compound & symmetry & case & theory & magnetic-ion contribution to the states at the poorer edge of the DMFT gap (0 if there is no gap or a wide band sets it) [%] \\
\hline
Co5Ga & C2/m & double counting: fixed, kelvin: 600 & r2SCAN+DMFT at 600 K with a fixed double counting & 0.00 \\
Cu2Sb-type MnAlGe & - & double counting: fixed, kelvin: 600 & r2SCAN+DMFT at 600 K with a fixed double counting & 0.00 \\
Co3Ni2 & R-3m & j: 1.2, double counting: fixed, kelvin: 600 & r2SCAN+DMFT at 600 K with J = 1.2 eV and a fixed double counting & 0.00 \\
orthorhombic Fe5B2 & Cmmm, no. 65 & double counting: fixed, kelvin: 600 & r2SCAN+DMFT at 600 K with a fixed double counting & 0.00 \\
orthorhombic ZrMnGe2 & Pbam, no. 55 & double counting: fixed, kelvin: 600 & r2SCAN+DMFT at 600 K with a fixed double counting & 0.00 \\
cubic MnCo7 & Fm-3m, no. 225 & double counting: fixed, kelvin: 600 & r2SCAN+DMFT at 600 K with a fixed double counting & 0.00 \\
cubic W2Co21B6 & Fm-3m, no. 225 & double counting: fixed, kelvin: 600 & r2SCAN+DMFT at 600 K with a fixed double counting & 0.00 \\
cubic Gd2Mo2O7 & Fd-3m, no. 227 & double counting: following, kelvin: 600 & r2SCAN+DMFT at 600 K & 0.00 \\
triclinic Ni13Pt2 & P-1, no. 2 & double counting: fixed, kelvin: 600 & r2SCAN+DMFT at 600 K with a fixed double counting & 0.00 \\
BiIrO4 & P21/c & double counting: following, kelvin: 600 & r2SCAN+DMFT at 600 K & 0.00 \\
triclinic Co13Ir2 & P-1, no. 2 & double counting: fixed, kelvin: 300 & r2SCAN+DMFT at 300 K with a fixed double counting & 0.00 \\
D019 Co3Pt & - & double counting: fixed, kelvin: 600 & r2SCAN+DMFT at 600 K with a fixed double counting & 0.00 \\
orthorhombic Fe7Ni5 & Cmmm, no. 65 & double counting: fixed, kelvin: 600 & r2SCAN+DMFT at 600 K with a fixed double counting & 0.00 \\
tetragonal Co14Al & P4_2/mnm, no. 136 & double counting: fixed, kelvin: 600 & r2SCAN+DMFT at 600 K with a fixed double counting & 0.00 \\
cubic Hf2Mn & Fd-3m, no. 227 & double counting: fixed, kelvin: 600 & r2SCAN+DMFT at 600 K with a fixed double counting & 0.00 \\
Ti5Te8 & C2/m & double counting: fixed, kelvin: 600 & r2SCAN+DMFT at 600 K with a fixed double counting & 0.00 \\
orthorhombic CaCoO3 & Cmcm, no. 63 & u: 10.0, double counting: following, kelvin: 600 & r2SCAN+DMFT at 600 K with U = 10 eV & 0.00 \\
cubic Co2TiSi & Fm-3m, no. 225 & double counting: fixed, kelvin: 600 & r2SCAN+DMFT at 600 K with a fixed double counting & 0.00 \\
triclinic Ni13Pd2 & P-1, no. 2 & double counting: fixed, kelvin: 600 & r2SCAN+DMFT at 600 K with a fixed double counting & 0.00 \\
orthorhombic NbMnP & Pnma, no. 62 & double counting: fixed, kelvin: 600 & r2SCAN+DMFT at 600 K with a fixed double counting & 0.00 \\
Sc6FeTe2 & P-62m & double counting: fixed, kelvin: 600 & r2SCAN+DMFT at 600 K with a fixed double counting & 0.00 \\
orthorhombic ZrMnSi & Pnma, no. 62 & double counting: fixed, kelvin: 600 & r2SCAN+DMFT at 600 K with a fixed double counting & 0.00 \\
orthorhombic MnFe14Si & Cmmm, no. 65 & double counting: fixed, kelvin: 600 & r2SCAN+DMFT at 600 K with a fixed double counting & 0.00 \\
hexagonal Th6MnTl2 & P-62m, no. 189 & j: 1.05, double counting: fixed, kelvin: 600 & r2SCAN+DMFT at 600 K with J = 1.05 eV and a fixed double counting & 0.00 \\
monoclinic MnMo2Te4 & C2/m, no. 12 & double counting: following, kelvin: 600 & r2SCAN+DMFT at 600 K & 0.00 \\
NbMn2 Laves phase & - & double counting: fixed, kelvin: 600 & r2SCAN+DMFT at 600 K with a fixed double counting & 0.00 \\
tetragonal Bi2CuO4 & P4/ncc, no. 130 & double counting: following, kelvin: 600 & r2SCAN+DMFT at 600 K & 35 \\
hexagonal TiMnSn4 & P6_222, no. 180 & double counting: fixed, kelvin: 600 & r2SCAN+DMFT at 600 K with a fixed double counting & 0.00 \\
orthorhombic Co7Ge & Pmm2, no. 25 & double counting: fixed, kelvin: 600 & r2SCAN+DMFT at 600 K with a fixed double counting & 0.00 \\
MnB4 & Pnnm & double counting: fixed, kelvin: 600 & r2SCAN+DMFT at 600 K with a fixed double counting & 0.00 \\
tetragonal MgMnGe & P4/nmm, no. 129 & double counting: fixed, kelvin: 1000 & r2SCAN+DMFT at 1000 K with a fixed double counting & 0.00 \\
γ′-Fe3NiN & - & double counting: fixed, kelvin: 600 & r2SCAN+DMFT at 600 K with a fixed double counting & 0.00 \\